Calculated properties

Task: estimate the LAK on r2SCAN geometries result for a Ga atom (bonded to 4 O at 1.79 to 1.90 Å) in amorphous InGaZnO4 of low density (5.53 g/cm³) (defect-free, quenched sample 3) (remark: such values missed their lab check; a learned potential made the glass).
Answer: ⁷¹Ga QCC (C_Q) -16.5 MHz